DFT results

| compound | system | functional | remark | result |
|---|---|---|---|---|
| clean W(110) | reaction Hf(NMe2)4 → C8H23HfN4* + H* (by C-H scission; Hf(NMe2)4 = tetrakis(dimethylamido)hafnium) at a full inhibitor layer of phenylphosphonic acid (bound by PhPO3H2 → PC6H6O3* + ½ H2; 2.0 per nm²), less one molecule per cell,, supercell area of 1.48 nm² | r2SCAN+rVV10 | not checked against measurements | transition-state energy relative to the separated reactants -2.28 eV; Ea from the adsorbed state 0.32 eV; ΔETS = ETS(with inhibitor) − ETS(without inhibitor), best site on each surface 1.34 eV; reaction energy to the adsorbed products, relative to the separated reactants -2.95 eV |
| bare Ru(0001) | (2,4-dimethylpentadienyl)(ethylcyclopentadienyl)ruthenium adsorbed on a full inhibitor layer of ethanol (bound by EtOH → C2H5O* + ½ H2; 5.7 per nm²), less one molecule per cell,, 1.57 nm² cell, gas at 10 Pa | transition-state theory on rev-vdW-DF2//r2SCAN+rVV10 | not checked against measurements; with estimated vibrations | log10 of the equilibrium site occupancy (fraction of sites) by the intact molecule at 250 °C, neglecting reactions -10.7 |
| bare TiN(100) | full inhibitor layer of phenylphosphonic acid (bound by PhPO3H2 → PC6H6O3* + ½ H2), 1.78 nm² cell, 4.5 molecules per nm² | r2SCAN+rVV10 | its electronic state is in doubt | maximum gap diameter in the layer after loss of its most weakly bound molecule 1.4 Å; θ_vdW 0.99; maximum pinhole diameter 0.8 Å; mean top-atom height of the adsorbed molecules above the surface 7.8 Å |
| amorphous HfO2 with 6.7 OH per nm² | tris(methylcyclopentadienyl)yttrium adsorbed on a full inhibitor layer of (dimethylamino)trimethylsilane (bound by SiMe3(NMe2) + H* → SiC3H9* + C2H7N; 2.5 per nm²), less one molecule per cell,, 1.19 nm² cell | transition-state theory on rev-vdW-DF2//r2SCAN+rVV10 | not checked against measurements; one patch of a glass that a learned potential made; with estimated vibrations | Arrhenius E_des for intact molecular desorption at 250 °C 0.76 eV; base-10 logarithm of the rate constant for desorption of the intact molecule in s⁻¹ at 150 °C 9.2; base-10 logarithm of the rate constant for desorption of the intact molecule in s⁻¹ at 250 °C 10.9; base-10 logarithm of the rate constant for desorption of the intact molecule in s⁻¹ at 350 °C 12.1 |